Simulation summary

Crystal, Space group, Theory, Result
NdPdP, P63/mmc, DFT-r2SCAN, Drude plasma energy ħΩ_p 2.73 eV; Fermi-surface rms average of v_F 4.48 ×10⁵ m/s; electrical resistivity times electron MFP 34.5 ×10⁻¹⁶ Ω m²; smallest intraband plasma frequency 1.47 eV; maximum plasma frequency 3.18 eV; figure of merit ρλ along the optimal transport axis 26.9 ×10⁻¹⁶ Ω m²
Sc₂MgMn, "P4/mmm, #123", DFT-r2SCAN, Drude plasma energy ħΩ_p 3.62 eV; Fermi-surface rms average of v_F 3.37 ×10⁵ m/s; electrical resistivity times electron MFP 15.4 ×10⁻¹⁶ Ω m²; smallest intraband plasma frequency 3.20 eV; maximum plasma frequency 3.82 eV; figure of merit ρλ along the optimal transport axis 15.3 ×10⁻¹⁶ Ω m²
MnZn5, Cm, DFT-r2SCAN, Drude plasma energy ħΩ_p 4.13 eV; Fermi-surface rms average of v_F 5.11 ×10⁵ m/s; electrical resistivity times electron MFP 16.1 ×10⁻¹⁶ Ω m²; smallest intraband plasma frequency 3.67 eV; maximum plasma frequency 4.59 eV; figure of merit ρλ along the optimal transport axis 13.1 ×10⁻¹⁶ Ω m²
TiRuRhGa, "F4̄3m, #216", DFT-r2SCAN, Drude plasma energy ħΩ_p 1.11 eV; Fermi-surface rms average of v_F 3.03 ×10⁵ m/s; electrical resistivity times electron MFP 138 ×10⁻¹⁶ Ω m²
Zr₃Fe₂₀B₆, "Fm3̄m, #225", DFT-r2SCAN, Drude plasma energy ħΩ_p 2.26 eV; Fermi-surface rms average of v_F 1.94 ×10⁵ m/s; electrical resistivity times electron MFP 22.7 ×10⁻¹⁶ Ω m²; current spin polarisation P 42 %
tin triphosphide, "R3̄m, #166", DFT-r2SCAN, Drude plasma energy ħΩ_p 3.68 eV; Fermi-surface rms average of v_F 7.22 ×10⁵ m/s; electrical resistivity times electron MFP 27.3 ×10⁻¹⁶ Ω m²; smallest intraband plasma frequency 3.19 eV; maximum plasma frequency 4.50 eV; figure of merit ρλ along the optimal transport axis 19.6 ×10⁻¹⁶ Ω m²
LaNiPN, P4/nmm, DFT-r2SCAN, Drude plasma energy ħΩ_p 3.51 eV; Fermi-surface rms average of v_F 4.48 ×10⁵ m/s; electrical resistivity times electron MFP 18.7 ×10⁻¹⁶ Ω m²; smallest intraband plasma frequency 2.49 eV; maximum plasma frequency 3.92 eV; figure of merit ρλ along the optimal transport axis 15.6 ×10⁻¹⁶ Ω m²
Sr₅Au₅Zn₂, "C2/m, #12", DFT-r2SCAN, Drude plasma energy ħΩ_p 3.46 eV; Fermi-surface rms average of v_F 5.01 ×10⁵ m/s; electrical resistivity times electron MFP 22.9 ×10⁻¹⁶ Ω m²; smallest intraband plasma frequency 3.31 eV; maximum plasma frequency 3.67 eV; figure of merit ρλ along the optimal transport axis 19.8 ×10⁻¹⁶ Ω m²
CaRhB, P4/nmm, r2SCAN+rVV10, Drude plasma energy ħΩ_p 1.76 eV; Fermi-surface rms average of v_F 3.80 ×10⁵ m/s; electrical resistivity times electron MFP 64.6 ×10⁻¹⁶ Ω m²; smallest intraband plasma frequency 1.47 eV; maximum plasma frequency 1.89 eV; figure of merit ρλ along the optimal transport axis 55.7 ×10⁻¹⁶ Ω m²
Sc₆Pt₅Ge, "P2/m, #10", DFT-r2SCAN, Drude plasma energy ħΩ_p 4.40 eV; Fermi-surface rms average of v_F 5.08 ×10⁵ m/s; electrical resistivity times electron MFP 14.0 ×10⁻¹⁶ Ω m²; smallest intraband plasma frequency 3.59 eV; maximum plasma frequency 5.41 eV; figure of merit ρλ along the optimal transport axis 10.0 ×10⁻¹⁶ Ω m²
ScZrRhAu, "P4mm, #99", DFT-r2SCAN, Drude plasma energy ħΩ_p 4.25 eV; Fermi-surface rms average of v_F 3.82 ×10⁵ m/s; electrical resistivity times electron MFP 11.7 ×10⁻¹⁶ Ω m²; smallest intraband plasma frequency 3.66 eV; maximum plasma frequency 4.51 eV; figure of merit ρλ along the optimal transport axis 9.89 ×10⁻¹⁶ Ω m²
Cu₃Ni₃Se₈, "R3̄m, #166", DFT-r2SCAN, Drude plasma energy ħΩ_p 3.27 eV; Fermi-surface rms average of v_F 3.72 ×10⁵ m/s; electrical resistivity times electron MFP 18.0 ×10⁻¹⁶ Ω m²; smallest intraband plasma frequency 3.04 eV; maximum plasma frequency 3.38 eV; figure of merit ρλ along the optimal transport axis 16.8 ×10⁻¹⁶ Ω m²
Ta₃Cr₈Ga, "P3m1, #156", DFT-r2SCAN, Drude plasma energy ħΩ_p 2.79 eV; Fermi-surface rms average of v_F 2.81 ×10⁵ m/s; electrical resistivity times electron MFP 19.4 ×10⁻¹⁶ Ω m²; smallest intraband plasma frequency 2.26 eV; maximum plasma frequency 3.02 eV; figure of merit ρλ along the optimal transport axis 17.7 ×10⁻¹⁶ Ω m²
CaLa₂Mg₃, "P4/mmm, #123", DFT-r2SCAN, Drude plasma energy ħΩ_p 2.72 eV; Fermi-surface rms average of v_F 3.54 ×10⁵ m/s; electrical resistivity times electron MFP 25.2 ×10⁻¹⁶ Ω m²; smallest intraband plasma frequency 2.71 eV; maximum plasma frequency 2.74 eV; figure of merit ρλ along the optimal transport axis 24.7 ×10⁻¹⁶ Ω m²
SrPtZn₂Ga, "Imm2, #44", DFT-r2SCAN, Drude plasma energy ħΩ_p 5.46 eV; Fermi-surface rms average of v_F 7.82 ×10⁵ m/s; electrical resistivity times electron MFP 13.5 ×10⁻¹⁶ Ω m²; smallest intraband plasma frequency 4.63 eV; maximum plasma frequency 5.98 eV; figure of merit ρλ along the optimal transport axis 11.2 ×10⁻¹⁶ Ω m²
NiV₂Te₄, "C2/m, #12", DFT-r2SCAN, Drude plasma energy ħΩ_p 1.02 eV; Fermi-surface rms average of v_F 1.84 ×10⁵ m/s; electrical resistivity times electron MFP 92.3 ×10⁻¹⁶ Ω m²; smallest intraband plasma frequency 0.91 eV; maximum plasma frequency 1.10 eV; figure of merit ρλ along the optimal transport axis 79.0 ×10⁻¹⁶ Ω m²